First-principles data

CH$_3$C(C)CC(CH$_3$)CO adsorbed on the Ru(10$\bar{1}$1) surface; RPBE//rev-vdW-DF2 (remark: the same calculation in rev-vdW-DF2 missed its lab check); ΔE$_f$ (vs. CH$_4$(g), H$_2$O(g), H$_2$(g)): 7.78 eV
cyclo[CCCHCHCH]* on Al-terminated RuAl(100); rev-vdW-DF2 (remark: this method missed its lab check); energy of formation from CH$_4$(g) and H$_2$(g): 5.50 eV
substitutional Cl at the O site in a-InGaZnO with In:Ga:Zn = 1:3:2, host O site with Ga/Zn/Zn/In neighbours originally at 1.79/1.94/2.10/2.41 Å, E$_F$ at CB minimum, w.r.t. ½Cl$_2$ and ½O$_2$; HSE06 (relaxed in HSE06) (remark: a learned potential made the glass; not checked against measurements; one site in one model); formation energy at charge +1: 2.58 eV
F dopant at the O site of amorphous In-Zn-O with cation ratio In:Zn = 5:1, at an O site with original In–O bond lengths of 2.04, 2.11 and 2.15 Å, E$_F$ at the CBM, referenced to ½F$_2$ and ½O$_2$; DD-PBE0 (remark: a learned potential made the glass; not checked against measurements; one site in one model; includes a lasting rearrangement of the glass); formation energy at charge -1: 1.50 eV
CHNH adsorbed on the Mo(110) surface; rev-vdW-DF2 (remark: this method missed its lab check); ΔE$_f$ (vs. CH$_4$(g), NH$_3$(g), H$_2$(g)): -0.18 eV
Nb$_2$N (P$\bar{3}$1m), neutral Nb-site vacancy (VNb); PBEsol on r²SCAN geometries (remark: not checked against measurements); formation energy relative to bulk Nb: 3.18 eV
interstitial molecular O$_2$ in amorphous gallium zinc oxide (Ga:Zn = 1:2), void-adjacent site where it sits as triplet O$_2$ in charge state 0, neither O bonded to a metal, E$_F$ at the CBM, relative to O$_2$ gas; HSE06 (relaxed in HSE06) (remark: a learned potential made the glass; not checked against measurements, and a related check on crystals missed; without dispersion; one site in one model); formation energy at charge 0: 0.35 eV; formation energy at charge -1: -0.35 eV; formation energy at charge -2: -1.18 eV
interstitially incorporated H$_2$ molecule in underdense amorphous InGaZnO$_4$ (density 5.53 g cm⁻³), mean for sites next to voids, Fermi energy at the conduction band edge, with respect to gaseous H$_2$; HSE06 (remark: a learned potential made the glass; not checked against measurements); defect formation energy (DFE) for q = 0, H$_2$ in molecular form: 0.05 eV
SiH$_2$N(CH$_3$)$_2$ adsorbed on Si-terminated IrSi(011) (axes b < a < c); optB88-vdW//rev-vdW-DF2 (remark: the same calculation in rev-vdW-DF2 missed its lab check; some starts fell apart, so it may be short-lived); energy of formation from CH$_4$(g), NH$_3$(g), SiH$_4$(g) and H$_2$(g): -0.91 eV
Ru(cyclo[CCHCHCHCHCH]) adsorbed on Ru/Si-terminated CsCl-type RuSi(110); RPBE//rev-vdW-DF2 (remark: the same calculation in rev-vdW-DF2 missed its lab check); E$_f$ [reference phases: Ru(s), CH$_4$(g), H$_2$(g)]: 9.02 eV
an O vacancy near the interface of Si2N2O on Si(001), 2.8 Å into the amorphous Si2N2O from interface 2, at a site bonded to 2 Si, Fermi level at the VBM of Si, against O2 molecules; r2SCAN (remark: one site in one model; not checked against measurements); formation energy of the defect with charge q = +2: 5.85 eV; formation energy of the defect with charge q = +1: 6.24 eV; formation energy of the defect with charge q = 0: 5.82 eV
interstitial molecular N$_2$ in amorphous indium zinc oxide (In:Zn = 2:1), at a site beside a void where it rests at charge 0 as an N2 molecule, with N bonded to Zn at 2.14 Å, and N bonded to Zn at 2.24 Å, Fermi level at the conduction band minimum, against N2 gas; DD-PBE0 (remark: a learned potential made the glass; not checked against measurements; without dispersion; one site in one model); formation energy at charge 0: 1.76 eV